Computed values

r²SCAN+rVV10 predicts that substitutional Zr on the vanadium site (next to 8 V) in cubic V-Co compound V$_7$Co [Im$\bar{3}$m, #229] (1 in 28) has a substitutional energy of 1.47 eV.

AM05 gives the (100) facet of tetragonal lanthanum platinum gold silicide (LaPtAuSi$_2$) [P4/nmm, #129] (12.9 Å film) an E$_{vac}$ − E$_F$ of 3.87 eV.

vdW-DF3-opt2 predicts that the (110) surface of Ba4GaO [Pmn21] (12.4 Å film) has a density of electronic states g(E) within roughly 0.2 eV on either side of the Fermi level of 0.967 states/eV per atom.

DFT-HSE06 predicts that the (010) facet of monoclinic scandium gallium aluminum nitride (Sc$_2$GaAlN$_4$) [C2/m, #12] (6.1 Å film) has a calculated energy band gap of 2.51 eV.

PET-OMat-S (machine-learned potential) predicts that rhombohedral CdInSbSe [R3m, #160] has an average volume per atom of 33.4 Å3/atom.

MACE-MPA-0 (machine-learned potential) predicts that substitutional Br on the Se site (site 1 of 4) in 6R-tantalum(IV) selenide (1 in 16) (remark: doubtful: it includes the strain energy of another functional's geometry) has a substitutional energy of -0.52 eV.

DFT-PBEsol gives a neutral H interstitial in cubic Ni-Sn compound NiSn$_2$ [Fm$\bar{3}$m, #225] (24-atom cell) a density of electronic states g(E) within roughly 0.4 eV on either side of the Fermi level of 0.379 states/eV per atom.

HSE06+D3 gives an isolated sheet of rhombohedral LaH$_2$I [R$\bar{3}$m, #166] (1 layer) an ionization energy of 6.50 eV.

DFT (LDA) predicts that a sheet of WSTe [Pmma] (2 layers) has an ionization energy of 4.90 eV.

DFT-HSE06 gives the (110) surface of VFeGa [I4mm] (18.1 Å film) a calculated energy band gap of 0.00 eV.

HISS predicts that cubic manganese aluminum (MnAl) [Pm$\bar{3}$m, #221] (remark: doubtful) has a cell spin magnetic moment of 59.17 Bohr magnetons.

DFT-HSE06 predicts that orthorhombic Mg$_2$CdS$_2$Se (100) [Cmc2$_1$, #36] (6.2 Å film) has a mean nearest-neighbor separation of 2.420 Å, a film thickness t from the outermost nuclear positions of 4.468 Å and a smallest interatomic separation of 2.359 Å.